Simulation summary

formula	space group	theory	result
monoclinic lithium scandium protactinium telluride (Li2ScPaTe4)	P2/m, #10	r2SCAN+rVV10	Sc-site μ_spin magnitude (incl. SOC) 0.22 Bohr magnetons; Pa-site μ_spin magnitude (incl. SOC) 1.15 Bohr magnetons
monoclinic Rb2NiIO6	C2/m, #12	r2SCAN	Ni-site μ_spin magnitude (incl. SOC) 0.81 Bohr magnetons
monoclinic cerium actinium nitride (Ce5AcN6)	C2/m, #12	r2SCAN	Ce-site μ_spin magnitude (incl. SOC) 0.58 Bohr magnetons; spin contribution to the total magnetic moment with SOC 3.46 μB per formula unit
cubic GdYbCd2 intermetallic	Fm-3m, #225	r2SCAN	Gd-site μ_spin magnitude (incl. SOC) 7.25 Bohr magnetons
hexagonal CeYH2I4	P-6m2, #187	r2SCAN+rVV10	Ce-site μ_spin magnitude (incl. SOC) 0.92 Bohr magnetons; spin contribution to the total magnetic moment with SOC 0.99 μB per formula unit
tetragonal barium copper mercury oxide (Ba3Cu2HgO6)	P4/mmm, #123	r2SCAN	Cu-site μ_spin magnitude (incl. SOC) 0.47 Bohr magnetons
tetragonal lanthanum actinium copper oxide (LaAcCuO4)	I4mm, #107	r2SCAN+U	Cu-site μ_spin magnitude (incl. SOC) 0.60 Bohr magnetons
Co5PtS8	F-43m	r2SCAN	Pt-site μ_spin magnitude (incl. SOC) 0.18 Bohr magnetons; spin contribution to the total magnetic moment with SOC 1.06 μB per formula unit